First-principles data

We ran hybrid DFT (HSE06) on La2InGaO6 in R-3, rhombohedral (remark: without LO-TO splitting) and found that its maximum zone-center phonon frequency (no LO-TO splitting) is 686 1/cm.
We ran DFT (PBEsol) on Zr2NiSi in P2_1/m, monoclinic (remark: without LO-TO splitting) and found that its maximum zone-center phonon frequency (no LO-TO splitting) is 358 1/cm.
When Sc2S2O6ClF in Pm (on the lattice of Sc2Se2O6ClF) is calculated with DFT (PBEsol) (remark: without LO-TO splitting), the maximum zone-center phonon frequency (no LO-TO splitting) is 1000 1/cm.
When Zr6NiGa2 in P-62m, hexagonal (pressurized to 4 GPa) is calculated with hybrid DFT (HSE06) (remark: without LO-TO splitting), the maximum zone-center phonon frequency (no LO-TO splitting) is 234 1/cm.
When MoSi2-type Au2Al is calculated with hybrid DFT (HSE06) (remark: without LO-TO splitting), the maximum zone-center phonon frequency (no LO-TO splitting) is 193 1/cm.
We ran DFT (PBEsol) on Ti2RhPtPb2 in P-6m2 (on the lattice of Ti2RhPtAl2) (remark: without LO-TO splitting) and found that its maximum zone-center phonon frequency (no LO-TO splitting) is 322 1/cm.
We ran DFT (r2SCAN) on Cu2CdSiS2Te2 in C2 (+1% uniaxial strain along [001]) (remark: without LO-TO splitting) and found that its maximum zone-center phonon frequency (no LO-TO splitting) is 462 1/cm.
When hexagonal CoS is calculated with SevenNet-0 (machine-learned potential) (remark: without LO-TO splitting), the maximum zone-center phonon frequency (no LO-TO splitting) is 309 1/cm.
We ran DFT (PBEsol) on KCd2InSe4 in I-42m (+2% biaxial strain in the (001) plane) (remark: doubtful: it relaxed to a cell whose proportions differ from the given one's by over 8%; without LO-TO splitting) and found that its maximum zone-center phonon frequency (no LO-TO splitting) is 215 1/cm.
We ran DFT (r2SCAN) on BaSi6N8O in Imm2, orthorhombic (remark: without LO-TO splitting) and found that its maximum zone-center phonon frequency (no LO-TO splitting) is 1157 1/cm.
We ran MACE-MPA-0 (machine-learned potential) on TiV in Pm-3m, cubic (remark: not the ground state; without LO-TO splitting) and found that its maximum zone-center phonon frequency (no LO-TO splitting) is 116 1/cm.
We ran optB88-vdW on SrCuP in P6_3/mmc, hexagonal (remark: without LO-TO splitting) and found that its maximum zone-center phonon frequency (no LO-TO splitting) is 265 1/cm.